Simulation summary

- zinc-blende GaP (space group F-43m), Cr on Ga's site, charge -2, spin 5/2, about Td symmetry, nucleus: P with 4 Ga at 2.35 to 2.37 Å, 5.97 Å from the atom with the most spin, mean of 12 alike: HSE06 (remark: the isotropic part lacks core polarization) principal ³¹P hyperfine value (smallest in size) 9.47 MHz, principal ³¹P hyperfine value (middle in size) 9.58 MHz, principal ³¹P hyperfine value (largest in size) 11.5 MHz